Calculated properties

Task: estimate the DD-PBE0 on HSE06 geometries result for the (O_C–Si_C) defect complex in 4H-SiC (4H polytype, charge +1, spin 1/2, on the hexagonal site of C and the quasi-cubic site of C, about Cs symmetry, nucleus: Si with 4 C at 1.85 to 1.88 Å, 2.93 Å from the atom with the most spin, mean of 2 alike) (remark: this charge is never the stable one; the isotropic part lacks core polarization).
Answer: isotropic ²⁹Si hyperfine coupling a -32.7 MHz and axial ²⁹Si hyperfine coupling b (A∥ = a + 2b) -1.84 MHz

Task: estimate the DD-PBE0 on HSE06 geometries result for the (Bi_Si–v_Si) defect complex in diamond cubic Si in No. 227 (charge 0, spin 1/2, about Cs symmetry, nucleus: Si with 3 Si at 2.34 to 2.36 Å, with the most spin, mean of 2 alike) (remark: the ground state is unsure; may be spin-contaminated; the isotropic part lacks core polarization).
Answer: isotropic ²⁹Si hyperfine coupling a -236 MHz and axial ²⁹Si hyperfine coupling b (A∥ = a + 2b) -42.2 MHz